| compound | symmetry | case | experiment | theory | remark | result |
|---|---|---|---|---|---|---|
| KPH | P1, no. 1 | under uniaxial strain of +1.5% in the [100] direction | - | DFT (PBEsol) | - | energy relative to the unstrained cell -0.117 meV/atom; uniaxial stress, positive in tension 0.152 GPa |
| MgCoIrSn | F-43m | +1.5% biaxial strain in the (110) plane | - | DFT (PBEsol) | doubtful: the differences between the cells may be largely numerical noise or rounding | magnetocrystalline anisotropy (positive for an easy axis) 0.003 meV/atom; magnetocrystalline anisotropy per volume (positive for an easy axis) 0.029 MJ/m³ |
| RhNi4 | I4/mmm, no. 139 | -1% isotropic strain within the (001) plane | - | DFT (PBEsol) | - | density of states within about 0.2 eV of the Fermi level 1.602 states/eV per atom; spin polarisation near the Fermi level -53.39 %; largest spin moment on one atom 0.663 μB; orbital moment of the most magnetic element 0.049 μB; energy relative to the unstrained cell 2.085 meV/atom; mean in-plane stress, positive in tension -3.028 GPa |
| Ag7In | Fm-3m | - | - | HSE06 hybrid DFT | - | bulk modulus 87 GPa |
| Nb12WO33 | C2 | -0.5% biaxial strain in the (100) plane | - | SevenNet-0 (machine-learned potential) | - | energy relative to the unstrained cell 0.452 meV/atom; mean in-plane stress, positive in tension -1.003 GPa |
| SnGe12Pb3 | Pm | - | - | DFT (PBEsol) | - | density of states within about 0.4 eV of the Fermi level 0.114 states/eV per atom |
| ZrFeCoIn | F-43m | - | - | PET-OMat-S (machine-learned potential) | - | bulk modulus 142 GPa |
| ZnGeP2 | Aem2, no. 39 | - | ZnGeP2 (phase not stated): smallest direct gap = 2.46 eV (120 K, thermoreflectance) | evGW0@r2SCAN | - | calculated smallest direct gap 1.100 eV |
| CoCu | Pm-3m, no. 221 | - | - | AM05 | doubtful: it includes the strain energy of another functional's geometry | formation energy 0.27 eV/atom |
| CdClI | P21/m | +1.2% uniaxial strain along [001] | - | rev-vdW-DF2 | - | hole mass (harmonic mean over directions) 0.694 m_e; energy relative to the unstrained cell 0.476 meV/atom; uniaxial stress, positive in tension 0.414 GPa |
| Pd4Ge | P4/nbm, no. 125 | at the lattice parameters of Au4Ge | - | DFT (PBEsol) | doubtful | density of states within about 0.2 eV of the Fermi level 0.552 states/eV per atom |
| Co5NiTe8 | F-43m, no. 216 | - | - | MS0 | - | calculated band gap 0.00 eV |
| TiRuRhTl | F-43m, no. 216 | - | - | MS2 | - | density of states within about 0.2 eV of the Fermi level 0.186 states/eV per atom; mean Fermi velocity 2.975 10⁵ m/s |
| ScCuO3 | R-3c | on the lattice of GdCuO3 | - | PBEsol+U | - | calculated band gap 0.00 eV |
| Hf2InN | R-3m, no. 166 | under uniaxial strain of +1% in the [11-20] direction | - | MS1 | - | density of states within about 0.2 eV of the Fermi level 0.376 states/eV per atom |
| MgRuIn | Amm2, no. 38 | -3.6% isotropic strain within the (001) plane | - | DFT (PBEsol) | - | volume 16.1 Å³/atom |
| Cu2SO4 | P2/c, no. 13 | - | Cu2SO4 (Fddd): formation enthalpy = -179.6 kcal/mol (298 K) | r2SCAN+D3(BJ) | - | formation energy -0.91 eV/atom |
| LiVTe2 | P6_3/mmc, no. 194 | - | - | HSE06 hybrid DFT | - | electron effective mass 0.58 m_e |
| CuAu-ordered In0.5Ga0.5P | - | - | In0.5Ga0.5P (alloy, F-43m): band gap = 1.9 eV (298 K, direct, random alloy (disordered Ga/In)) | PBE0@PBE | - | calculated smallest direct gap 2.431 eV |
| GaGeBi2 | Fm-3m | - | - | rMS-RPBEl | - | volume 24.7 Å³/atom |
| SrLa2SnO6 | R3, no. 146 | - | - | DFT (PBEsol) | - | electron effective mass 0.54 m_e |
| Sc2InGaO6 | R3, no. 146 | R3-type order, 67% pairs of dissimilar atoms | - | DFT (PBEsol) | - | electron effective mass 0.43 m_e |
| MnCo2InN | P4/mmm, no. 123 | under uniaxial strain of +1.6% in the [001] direction | - | mBEEF | - | magnetic moment 1.03 μB/atom |
| Sn2Re2Se5Te3 | P3m1, no. 156 | - | - | vdW-DF-C09 | - | calculated band gap 0.00 eV |